Simulation summary

| Formula | Space group | expt. | Functional | Remark | Bulk modulus [GPa] |
|---|---|---|---|---|---|
| triclinic KLi4TaO5 | P-1, triclinic | - | SevenNet-0 (machine-learned potential) | - | 65 |
| trigonal CdHgZnS3 | P3m1, trigonal | - | Stillinger-Weber (force field) | - | 77 |
| orthorhombic Na3P2NO6 | Imm2, orthorhombic | - | GGA-PBEsol | - | 23 |
| monoclinic SnGe2Si21 | Cm, monoclinic | - | GFN1-xTB (tight binding) | - | 82 |
| monoclinic CsRbTeSe4 | Cm, monoclinic | - | SevenNet-0 (machine-learned potential) | doubtful: it relaxed to a cell whose proportions differ from the given one's by over 8% | 10 |
| monoclinic CdZnCl4 | P2/m, monoclinic | - | PBE+D3(BJ) | - | 23 |
| HgBrI | P-4m2 | - | MACE-MPA-0+D3(BJ) (machine-learned potential) | - | 12 |
| monoclinic Sc5Ta5Ge6 | Pm, monoclinic | - | MACE-MPA-0 (machine-learned potential) | - | 130 |
| orthorhombic VWCo2Si2 | Pmc2_1, orthorhombic | - | PET-OMat-S (machine-learned potential) | - | 232 |
| CdHgTe2 | P-4m2 | - | DFT-LDA | - | 47 |
| Sc2O3 | R-3c | Sc2O3 (Ia-3): bulk modulus = 154 GPa | rigid-ion Morse (force field) | - | 208 |
| cubic Cu4IBr3 | P-43m, cubic | - | GFN1-xTB (tight binding) | - | 51 |
| cubic MnFe3 | Pm-3m, cubic | - | MEAM (force field) | - | 164 |
| cubic Ru3Pd | Pm-3m, cubic | - | PET-OMAD-S (machine-learned potential) | - | 290 |
| tetragonal BiSi2TaO8 | I-4m2, tetragonal | - | GGA-PBE | - | 186 |
| Zr5ScGaTe2 | Amm2 | - | PET-OMat-S (machine-learned potential) | - | 101 |
| cubic YSc3Cu4 | Im-3m, cubic | - | PET-MAD-S 1.6 (machine-learned potential) | - | 80 |
| Al2In4P2As3Sb | P1 | - | PET-MAD-S 1.6 (machine-learned potential) | - | 60 |
| trigonal ScInN2 | P3m1, trigonal | - | PET-OMAD-S (machine-learned potential) | - | 139 |
| diamond cubic silicon | - | bulk modulus = 97.88 GPa (diamond) | PET-OMat-S (machine-learned potential) | - | 87 |
| rock-salt InSe | Fm-3m | bulk modulus = 51.2 GPa (rock-salt, high-pressure phase, equation of state extrapolated to zero pressure, powder XRD) | PET-MAD-S 1.6 (machine-learned potential) | - | 52 |
| CoNi2Cu3 | Pmmm | - | EAM (force field) | - | 136 |
| triclinic HfZr3O8 | P1, triclinic | - | MACE-MPA-0+D3(BJ) (machine-learned potential) | - | 210 |
| cubic Ca3SnTe4 | Pm-3m, cubic | - | DFT-LDA | - | 46 |